- ordered K0.5Rb0.5AgO2 (space group Amm2, No. 38), under 10 GPa pressure: PBEsol calculated smallest direct gap 1.148 eV
- Nb2TaTiC2 (space group P3m1, No. 156): PBEsol formation energy -0.6 eV per atom